With DFT (r2SCAN), we obtain for β-CoAl a current spin polarization (I_maj − I_min)/(I_maj + I_min) of 0.00 %, a smallest principal plasma frequency of 4.28 eV, an ωp (maximum over directions) of 4.28 eV, a ρλ figure of merit of 19.5 10⁻¹⁶ Ω m², a resistivity times electron mean free path along the axis where the product is smallest of 19.5 10⁻¹⁶ Ω m² and a ρλ along the worst axis of 19.5 10⁻¹⁶ Ω m².
Calculations on pyrite-type FeTe2 (210) (slab: large) with DFT (r2SCAN) yield a r²SCAN ΔE_ads(O) of 0.961 eV.